{"formula": "C + K system (two neutral atoms in free space)", "case": "head-on impact, CM-frame energies, lowest electronic state obtained", "xc": "scalar-relativistic r2SCAN", "remark": "not checked against measurements", "distance of closest approach at 1000 eV [Å]": 0.3174, "distance of closest approach at 3000 eV [Å]": 0.1883}
{"formula": "nitrogen substituting for oxygen in amorphous indium gallium zinc oxide (In:Ga:Zn = 1:1:4)", "case": "O site initially coordinated by four Zn (1.94, 1.99, 2.01, 2.02 Å), Fermi level at the CBM, chemical potentials from ½N2 and ½O2", "xc": "HSE06 (relaxed in HSE06)", "remark": "a learned potential made the glass; not checked against measurements, and a related check on crystals missed; one site in one model; may include the glass's own relaxation", "energy required to form the defect in charge state 0 [eV]": 4.52, "energy required to form the defect in charge state -1 [eV]": 3.78}